surface formed by adsorbing 3.5 I per nm² on clean NiSi(010) (Miller indices in the Pnma cell whose shortest axis is b), reaction 1/2 I2(g) → I(surface), surface unit cell of 1.13 nm² / rev-vdW-DF2//r2SCAN+rVV10 (remark: not checked against measurements; a rebuilt layer, which a real surface needn't reach; the starting surface has a lower form) / mean reaction energy (from zero up to this coverage) -1.54 eV / mean reaction energy (from 0.9 per nm² up to this coverage) -1.52 eV